Computed values

Crystal; Space group; Method; Result
Nb₂ScC₃; Pnma, orthorhombic; r2SCAN; heat of formation -0.7 eV per atom
TiFeSr₃O₇; I4mm, tetragonal; r2SCAN+U; "average QTAIM charge of Sr 1.61 e; average QTAIM charge of Fe 1.95 e; average QTAIM charge of Ti 2.36 e; average QTAIM charge of O -1.31 e"
CoCePH; P4/nmm, tetragonal; r2SCAN; "color coordinate L* 76; a* value -3; CIE 1976 b* coordinate 12; chroma (C*ab) 12"
BaCoO3; Cmcm; r2SCAN+U; "Ba 5p orbital occupancy per atom 5.9; mean energy of the filled barium 5p states measured from the valence band edge -11.12 eV; Co 3d orbital occupancy per atom 6.9; mean energy of the filled cobalt 3d states measured from the valence band edge -4.25 eV; O 2p orbital occupancy per atom 5.1; mean energy of the filled oxygen 2p states measured from the valence band edge -2.53 eV"
Y₆C₃S; P2₁/m, monoclinic; r2SCAN; density of states at the Fermi level 0.35 per eV per atom
Na11Zn2O8; Pmm2; r2SCAN; "nearest-neighbour Zn–O distance 1.94 Å; nearest-neighbour Na–O distance 2.24 Å"
InCa₄Ge₄; C2/c, monoclinic; r2SCAN; "shear modulus μ 37.3 GPa; elastic modulus 89.9 GPa; Poisson's ratio (μ) 0.21; theoretical density 4.26 g/cm^3; bulk modulus 50.8 GPa; universal anisotropy factor AU 0.03"
Hf5TiRu4; P4/mmm; r2SCAN; "zz component of the Ti electric-field-gradient tensor in its principal axis system 3.99 ×10²¹ V/m²; EFG asymmetry (Ti) 0.00; Ti NQCC (absolute value) 23.8 MHz; highest-frequency Ti NQR line 5.10 MHz"
Tl5I3Br2; C2/m; r2SCAN+rVV10; energy spacing of the two uppermost valence bands 0.44 eV
Mn₄Hf₃Ge₄; Immm, orthorhombic; r2SCAN; Fermi-level DOS including spin-orbit effects 0.43 per eV per atom
Al₃Ni₂V; P4/mmm, tetragonal; r2SCAN; volume 13 Å³/atom
Cd₄MgCa; C2/m, monoclinic; r2SCAN; "ħω_p (intraband, unscreened) 6.32 eV; lowest unscreened intraband plasma energy over electric-field directions 6.19 eV; position of the lowest plasmon resonance 8.55 eV; −ε1/ε2 at 633 nm 0.95; solar energy absorption of an opaque layer 23 %; visible light transmission (VLT) through a 10 nm film 24 %"
ULiI₄; C2/m, monoclinic; r2SCAN+rVV10; "energy above the convex hull 50 meV per atom; atomization energy per atom 3.48 eV per atom; theoretical density 5.35 g/cm^3; ΔHf (incl. SOC) -1.200 eV per atom"
AlRbF₄; Pmmn, orthorhombic; r2SCAN shifted to the HSE06 gap; "refractive index n (λ → ∞) 1.42; high-frequency dielectric constant ε∞ 2.00; index of refraction at 589 nm 1.42; long-wavelength Δn 0.006; birefringence at a wavelength of 589 nm 0.006; constringence 130"
SnZnMgSc; Pmmm, orthorhombic; r2SCAN; "volume-normalized absorption cross section of a small nanosphere in water (400–700 nm) 14 μm²/μm³; volume-normalized absorption cross section of a small nanosphere in water (700–1350 nm) 5.7 μm²/μm³"
HfTe; Pnma; r2SCAN; "volume-normalized absorption cross section of a small nanosphere in water (400–700 nm) 12 μm²/μm³; volume-normalized absorption cross section of a small nanosphere in water (700–1350 nm) 5.0 μm²/μm³"